Simulation summary

compound  symmetry  system  theory  remark  result
SbAl4PAs4  Imm2  -  mBEEF  -  density of states within about 0.2 eV of the Fermi level 0.184 states/eV per atom
Ag₅Ni₃  P2/m, monoclinic  -  AM05  -  density of states within about 0.2 eV of the Fermi level 0.799 states/eV per atom
LaInGa  P6₃/mmc, hexagonal  keeping the LaHgGa lattice  PBEsol  -  density of states within about 0.2 eV of the Fermi level 0.564 states/eV per atom
Sc₅Co  C2/m, monoclinic  -  GAM  -  density of states within about 0.2 eV of the Fermi level 1.344 states/eV per atom
CdSe  Fm3̄m, cubic  shear strain of +1.8% between the [110] and [001] directions  rSCAN  doubtful: the average over energy may be far from the value at the Fermi level itself, and can even change the other way  density of states within about 0.2 eV of the Fermi level 0.172 states/eV per atom
Ag₄Cu₃Al  I4/mmm, tetragonal  +2.4% [001] uniaxial strain  r²SCAN  -  density of states within about 0.2 eV of the Fermi level 0.275 states/eV per atom; energy relative to the unstrained cell 1.692 meV/atom; uniaxial stress, positive in tension 1.320 GPa
Ta4PdCu  P4/mmm  -  LAK  doubtful  density of states within about 0.2 eV of the Fermi level 1.046 states/eV per atom
WCu₅  Amm2, orthorhombic  -  EV93  -  density of states within about 0.2 eV of the Fermi level 0.536 states/eV per atom
2H-TaSe2  P63/mmc  +1.2% uniaxial strain along [1-100]  HSE06+D3(BJ)  -  density of states within about 0.2 eV of the Fermi level 0.644 states/eV per atom; energy relative to the unstrained cell 1.434 meV/atom; uniaxial stress, positive in tension 1.912 GPa
rock-salt YSe  Fm-3m  -0.8% uniaxial strain along [001]  r²SCAN  -  density of states within about 0.2 eV of the Fermi level 0.486 states/eV per atom; mean Fermi velocity 8.604 10⁵ m/s; energy relative to the unstrained cell 0.918 meV/atom; uniaxial stress, positive in tension -1.618 GPa
RuNiPtAl  F-43m  -  r²SCAN  -  density of states within about 0.2 eV of the Fermi level 1.460 states/eV per atom; mean Fermi velocity 1.591 10⁵ m/s
rammelsbergite (NiAs₂)  -  -  PBEsol  -  density of states within about 0.2 eV of the Fermi level 0.409 states/eV per atom
Nb₂AlC MAX phase  P6₃/mmc, hexagonal  -  PBEsol  -  density of states within about 0.2 eV of the Fermi level 0.396 states/eV per atom
Rb₃NiH₆  Fm3̄m, cubic  -  AM05  -  density of states within about 0.2 eV of the Fermi level 0.303 states/eV per atom; shear modulus (Hill average) 11.37 GPa; Young's modulus (Hill average) 28.65 GPa; elastic constant C11 34.67 GPa; elastic constant C12 12.43 GPa; elastic constant C44 11.55 GPa
Rh₃Co  Pm3̄m, cubic  -1.5% [110] uniaxial strain  PBEsol+SOC  -  density of states within about 0.2 eV of the Fermi level 1.541 states/eV per atom; largest spin moment on one atom 1.727 μB; largest orbital moment on one atom, in size 0.083 μB
RhNi  I4₁/amd, tetragonal  -  r²SCAN+rVV10  -  density of states within about 0.2 eV of the Fermi level 1.554 states/eV per atom; mean Fermi velocity 2.644 10⁵ m/s
LaNi₄Pb  Cmmm, orthorhombic  -  PBEsol  -  density of states within about 0.2 eV of the Fermi level 0.830 states/eV per atom
Pt₄Cu₃Al  I4/mmm, tetragonal  +1% (001) biaxial strain  r²SCAN  -  density of states within about 0.2 eV of the Fermi level 0.354 states/eV per atom; energy relative to the unstrained cell 0.803 meV/atom; mean in-plane stress, positive in tension 1.135 GPa
SnAu2SbBi2  Cm  -  rev-vdW-DF2  -  density of states within about 0.2 eV of the Fermi level 0.317 states/eV per atom
Pt7Pd  Fm-3m  -  revTPSS  -  density of states within about 0.2 eV of the Fermi level 1.879 states/eV per atom
Ir₃Co₄  Immm, orthorhombic  -  r²SCAN  -  density of states within about 0.2 eV of the Fermi level 1.121 states/eV per atom; spin polarisation near the Fermi level -40.51 %; largest spin moment on one atom 2.051 μB
L10 TiAl  -  shear strain of +4.5% between the [110] and [001] directions  LAK  -  density of states within about 0.2 eV of the Fermi level 0.768 states/eV per atom; mean Fermi velocity 4.191 10⁵ m/s; energy relative to the unstrained cell 13.46 meV/atom; shear stress 5.840 GPa
PdSn₄  Ccce, orthorhombic  -  r²SCAN  doubtful  density of states within about 0.2 eV of the Fermi level 0.381 states/eV per atom
TiCo2As2  P-3m1  +1.5% uniaxial strain along [1-100], other dimensions held  LDA  -  density of states within about 0.2 eV of the Fermi level 0.884 states/eV per atom
NiCuAsO  P4/nmm, tetragonal  -  LDA  doubtful  density of states within about 0.2 eV of the Fermi level 0.623 states/eV per atom
ZrNbC₂  P4/mmm, tetragonal  -  PBEsol+SOC  -  density of states within about 0.2 eV of the Fermi level 0.322 states/eV per atom; mean Fermi velocity 6.582 10⁵ m/s
InGa₃N₃Sb  Cm, monoclinic  +2.4% (001) biaxial strain  r²SCAN  doubtful  density of states within about 0.2 eV of the Fermi level 0.143 states/eV per atom; energy relative to the unstrained cell 5.099 meV/atom
PtPd₂Te₃Se₃  P3m1, trigonal  -  BEEF-vdW  -  density of states within about 0.2 eV of the Fermi level 0.423 states/eV per atom
U₂NBiS₂  P4̄m2, tetragonal  -  r²SCAN  -  density of states within about 0.2 eV of the Fermi level 0.635 states/eV per atom; spin polarisation near the Fermi level 73.53 %; largest spin moment on one atom 2.639 μB
Sr₂MgAl₇  P4̄m2, tetragonal  -  LDA  -  density of states within about 0.2 eV of the Fermi level 0.234 states/eV per atom
Cs₂RbAgF₆  Fm3̄m, cubic  -  PBEsol  doubtful: a missing or small moment may come from starting with too little spin, or none  density of states within about 0.2 eV of the Fermi level 0.968 states/eV per atom
In6Rh2Pt  P-3m1  on the lattice of Mg6Rh2Pt  r²SCAN  -  density of states within about 0.2 eV of the Fermi level 0.355 states/eV per atom